Calculated properties

compound; space group; method; computed smallest direct gap [eV]
SnPb2SeTe2; P-3m1; PBE0; 1.062